crystal; space group; case; theory; theoretical direct gap E_g,dir [eV]; hole effective mass (harmonic mean over directions) [m0]
GeO; Pca21; sheet, 2 layers; HSE; 3.221; 3.299